Calculated properties

* YInSnCl<sub>6</sub> (P312): r2SCAN+rVV10 n-type DOS effective mass 3.6 m0, CB effective density of states at 300 K 1.7e+20 per cm³, splitting between the lowest and second-lowest conduction bands 0.06 eV, hole mass 1.5 m0, m<sub>dh</sub>* 1.7 m0, valence-band effective DOS at 300 K 5.6e+19 per cm³
* K<sub>3</sub>Ga<sub>2</sub>As<sub>2</sub> (Immm): r2SCAN+rVV10 volume-normalized absorption cross section of a small nanosphere in water (400–700 nm) 7.2 μm²/μm³, volume-normalized absorption cross section of a small nanosphere in water (700–1350 nm) 1.7 μm²/μm³
* PdTeBr2 (P-1): r2SCAN+rVV10 electric field gradient (EFG) V<sub>zz</sub> at tellurium nuclei 51.4 ×10²¹ V/m², η<sub>Q</sub>(Te) 0.38
* Au4Sn3Sb (I4/mmm): DFT (r2SCAN) closest Au–Sn contact distance 2.82 Å, closest Au–Sb contact distance 2.84 Å
* Ag<sub>6</sub>ZnGa<sub>8</sub> (R-3): DFT (r2SCAN) Ga 4p orbital occupancy per atom 2.2, Ga 4p-band center vs. E<sub>F</sub> (occupied states) -3.85 eV
* Cs<sub>12</sub>O<sub>3</sub>Cl<sub>5</sub> (P-62m): r2SCAN+rVV10 electronic DOS at the Fermi energy 0.098 per eV per atom
* K<sub>3</sub>Cd<sub>2</sub>ZnF<sub>9</sub> (P-3m1): DFT (r2SCAN) hole effective mass in the ab plane 1.2 m0, hole mass parallel to the c-axis 1.2 m0
* C<sub>15</sub>H<sub>13</sub>FN<sub>2</sub>O (C2): r2SCAN+rVV10 N 2p orbital occupancy per atom 3.8, occupied N 2p band center relative to the valence band maximum -4.07 eV, F 2p orbital occupancy per atom 5.3, occupied F 2p band center relative to the valence band maximum -5.68 eV
* K<sub>3</sub>LiPb<sub>3</sub>O<sub>8</sub> (R-3m): hybrid DFT (HSE06) computed direct band gap 2.45 eV, computed E<sub>g</sub> (with SOC) 2.35 eV, computed direct band gap with SOC 2.45 eV
* IrP3O9 (Cc): r2SCAN with spin–orbit coupling spin-splitting energy ΔE (VB) 5 meV, SOC-induced conduction-band spin splitting 12 meV, conduction band spin splitting parameter α<sub>c</sub> 0.15 eV Å
* Fr2CrBr4 (I4/mmm): r2SCAN+U+rVV10 closest Cr–Br contact distance 2.59 Å, closest Fr–Br contact distance 3.68 Å
* ordered CuTe₀.₅Se₀.₅S (Cmc2₁): DFT (r2SCAN) average Bader volume of Cu 14.2 Å³, average Bader volume of Te 28.2 Å³, average Bader volume of Se 28.9 Å³, average Bader volume of S 23.6 Å³
* C26H24Cl2CoN8O10S2 (P-1): r2SCAN+rVV10 depth of the other spin channel's band edge below the valence band maximum 0.16 eV, spin splitting between the conduction band edges 0.09 eV
* Sr3Ir4Ge4 (Immm), 193Ir Mössbauer spectrum: DFT (r2SCAN) ⟨δ⟩ relative to Ir metal 0.22 mm/s
* YIr2Al4 (Pnma): DFT (r2SCAN) closest Ir–Al contact distance 2.49 Å, closest Y–Al contact distance 3.00 Å
* RhPd4Ag (Fddd): DFT (r2SCAN) J<sub>s</sub> 0.33 T, DOS spin polarization at E<sub>F</sub> -53 %